First-principles data

Calculations on Rh₂ZrMg (103) [P4/mmm] with DFT-r2SCAN yield an E_vac − E_F of 3.9 eV.
Calculations on the (001) surface of Nb4MoGe5Sb5 [P4/n] with DFT-r2SCAN yield an E_vac − E_F of 5.0 eV.
Calculations on Tc₂MoB (112) [Cmcm] with DFT-r2SCAN yield an E_vac − E_F of 4.8 eV.
With DFT-r2SCAN, we obtain for the (210) surface of Zr2TaSi [P42/n] an E_vac − E_F of 3.5 eV.